Crystal & Symmetry & Case & Functional & Result \\
\hline
(1 0 0) InPt3 surface & #139 & 4.1 Å thin film & PBEsol & surface formation energy 1.70 J m⁻² \\
As5SY6 & #12 & neutral S self-interstitial, 36 atoms per supercell & PBEsol & density of states within about 0.4 eV of the Fermi energy 0.179 states/eV per atom \\
Ag3InTiSe4 & P-43m & - & r2SCAN & effective mass of electrons 1.29 m_e \\
V8N & P42/mnm & - & r2SCAN+rVV10 & density of states within about 0.4 eV of the Fermi energy 0.983 states/eV per atom \\
(1 0 0) Mo2V7 surface & #12 & 9.0 Å thin film & HSE06 & work function 3.76 eV \\
ordered Sr0.5Ca0.5Cu2Al3 & #191 & - & HSEsol & calculated band gap 0.00 eV \\
(1 0 0) ordered Cd0.2Hg0.8Se0.4Te0.6 surface & #119 & 9.0 Å thin film & MACE-MPA-0 (machine-learned potential) & surface formation energy 0.10 J m⁻² \\
(0 0 1) Ni5Pt2 surface & #139 & 12.0 Å thin film & PBEsol & calculated band gap 0.00 eV \\